[r²SCAN] zinc blende BAs, Fe interstitial defect (Fe_{i}), q = +1, 3 unpaired spins (remark: rough, as its electronic state depends on the k-points): distance from Fe to As (the 4th to 6th nearest As) = 2.52 Å, stretching force constant between Fe and As (the 4th to 6th nearest As) = 4.6 eV/Å²